Calculated properties

the reaction CH2NH2* → CH2* + NH2* on Al-terminated θ-CuAl2(001) was studied in r2SCAN+rVV10//rev-vdW-DF2 (remark: not checked against measurements), where its ΔEr (each adsorbed species calculated separately) equals -1.73 eV. Within rev-vdW-DF2, SiBr₂* dissociation to SiBr* + Br* over Si-terminated TiSi(210) (lattice constants b < c < a) (remark: not checked against measurements) is found to have a ΔEr (each adsorbed species calculated separately) of 0.05 eV.